{"compound": "La2PbSnO6", "space_group": "R3", "method": "mBJ", "hole mass (harmonic mean over directions) [m_e]": 2.219}
{"compound": "Ca4MoW2SeO16", "space_group": "P2", "method": "PBEsol", "hole mass (harmonic mean over directions) [m_e]": 2.396, "energy of mixing from Ca2MoWO8 and Ca2WSeO8 in the P2/c structure [meV/atom]": -1.006}
{"compound": "CaTlSCl", "space_group": "R3m", "system": "sheet, 1 layer", "method": "LDA", "hole mass (harmonic mean over directions) [m_e]": 5.081}
{"compound": "HgBe2CdTe4", "space_group": "I-42m, tetragonal", "method": "WC", "hole mass (harmonic mean over directions) [m_e]": 0.192}
{"compound": "La2SeF2Cl2", "space_group": "R-3m, rhombohedral", "system": "freestanding sheet, 1L", "method": "MS-PBEl", "hole mass (harmonic mean over directions) [m_e]": 0.649}
{"compound": "Sc5CuSe6S2", "space_group": "R3m", "method": "r2SCAN", "hole mass (harmonic mean over directions) [m_e]": 0.921, "energy of mixing from Sc5CuS8 and Sc5CuSe8 in the F-43m structure [meV/atom]": 3.712}
{"compound": "Ba2Ga2O5", "space_group": "C2/m", "method": "TASK", "remark": "doubtful", "hole mass (harmonic mean over directions) [m_e]": 3.267}
{"compound": "Ir4As4TeSe3", "space_group": "R3", "method": "r2SCAN", "hole mass (harmonic mean over directions) [m_e]": 0.493, "median energy of the optical transitions [eV]": 3.939, "energy of mixing from IrAsTe and IrAsSe in the P213 structure [meV/atom]": 21.13}